Simulation summary

Q: What does SG4 give for the Ca3Ir4Sn4(1 0 0) surface in I-43m (8.0 Å film)?
A: The calculated energy gap is 0.00 eV.

Q: What does HSE12 give for the Ag2CuZn3(0 1 0) surface in Cmmm (19.0 Å film)?
A: The calculated energy gap is 0.00 eV.

Q: What does HSE12s+SOC give for the NbMoO4(1 0 0) surface in I-4m2 (6.0 Å film)?
A: The calculated energy gap is 0.00 eV.

Task: estimate the BEEF-vdW result for a (100) film of SrPt2ZnGe (about 9 Å thick (on the ordered crystal's own axes), with Ir for the outermost Pt).
Answer: calculated energy gap 0.00 eV

Task: estimate the HSE12s result for a slab cut parallel to the (001) plane of CaCo4Sn6 (about 9 Å thick (on the ordered crystal's own axes), with Si for the outermost Sn).
Answer: calculated energy gap 0.00 eV

Task: estimate the HSE06 result for HfAu2Zn in Fm-3m.
Answer: calculated energy gap 0.00 eV

Task: estimate the r2SCAN result for LiCo2IO6 in R3.
Answer: calculated energy gap 0.80 eV

Q: What does r2SCAN give for the (001) surface of IrIn2O6 in Pnnm (13.1 Å film)?
A: The calculated energy gap is 0.00 eV.

Task: estimate the WC result for the MgHf2S4(0 0 1) surface in C2/m (11.0 Å film).
Answer: calculated energy gap 0.00 eV

Q: What does PBEsol give for CaCu2Al2 in P4/nmm?
A: The calculated energy gap is 0.00 eV.

Task: estimate the HISS result for the RbCl2(1 0 0) surface in I4/mmm (6.7 Å film).
Answer: calculated energy gap 3.70 eV

Q: What does r2SCAN give for a slab cut parallel to the (001) plane of Y2GeSb (about 8 Å thick (on the ordered crystal's own axes))?
A: The calculated energy gap is 0.00 eV.